DFT results

With LDA, we obtain for Au5Rh3Ti (Imm2) (remark: doubtful: it includes the strain energy of another functional's geometry) a TiRh8–TiAu8 mixing energy (I4/mmm endmembers as reference) of 22.23 meV per atom.

Calculations on Au6Rh2Ti (Immm) with PET-OMat-S (machine-learned potential) (remark: doubtful: the cell and its end members may not have kept one structure) yield a TiRh8–TiAu8 mixing energy (I4/mmm endmembers as reference) of 28.52 meV per atom.